Within HSE06+D3, boron monoselenide (BSe) [P-3m1, #164] is found to have a theoretical band-gap energy of 2.49 eV.
Within DFT-HSE06, Na2NiSi11 [P4_2/mmc, #131] (ISPIN = 1) is found to have a theoretical band-gap energy of 0.00 eV.
Pd5AuGe [P4/mmm, #123] was studied in DFT-r2SCAN, where its theoretical band-gap energy equals 0.00 eV.
Within DFT-HSE06, RuPo2 [Pa-3, #205] is found to have a theoretical band-gap energy of 0.61 eV.
Nb2Mo4O17 [P-1, #2] was studied in DFT-HSE06, where its theoretical band-gap energy equals 2.87 eV.
Zn2AuInTe4 [I-42m, #121] was studied in DFT-HSE06, where its theoretical band-gap energy equals 1.07 eV.
NpMn2 [Fd-3m, #227] was studied in DFT-r2SCAN, where its theoretical band-gap energy equals 0.00 eV.
Within DFT-HSE06, CIPS (CIPS) is found to have a theoretical band-gap energy of 2.68 eV.
BeGeSb2 [I-42d, #122] was studied in r2SCAN+rVV10, where its theoretical band-gap energy equals 0.18 eV.
Within DFT-HSE06, ordered CdSb0.5As0.5 [P2_1/c, #14] is found to have a theoretical band-gap energy of 0.39 eV.
ordered Hg0.5Cd0.5O [R-3m, #166] was studied in DFT-HSE06, where its theoretical band-gap energy equals 1.99 eV.
zirconium oxysulfide (ZrOS) [R-3m, #166] was studied in DFT-HSE06, where its theoretical band-gap energy equals 3.29 eV.
Within DFT-r2SCAN, Hf5Al3N [P6_3/mcm, #193] is found to have a theoretical band-gap energy of 0.00 eV.
PdPtP4 [P2_1/c, #14] was studied in DFT-r2SCAN, where its theoretical band-gap energy equals 0.41 eV.
Within DD-r2SCANH with spin-orbit coupling, Rb2TlP7 [P1, #1] is found to have a theoretical band-gap energy of 2.77 eV.
Within DFT-HSE06, V2Mo2O11 [Imm2, #44] is found to have a theoretical band-gap energy of 2.78 eV.